{"formula": "NaMn16O32", "sg": "No. 6", "xc": "r²SCAN+U", "remark": "the magnetic order is undecided", "maximum local moment m_max [Bohr magnetons]": 3.14, "saturation magnetisation μ_0M_s [T]": 0.28, "energy of the lowest non-ferromagnetic order relative to the ferromagnetic state [meV per magnetic atom]": -9}
{"formula": "Sc3In5", "sg": "Cmmm", "xc": "r2SCAN meta-GGA", "maximum local moment m_max [Bohr magnetons]": 0.26, "saturation magnetisation μ_0M_s [T]": 0.00, "magnitude of the spin polarization at the Fermi level [%]": 0.00, "energy of the lowest non-ferromagnetic order relative to the ferromagnetic state [meV per magnetic atom]": -8}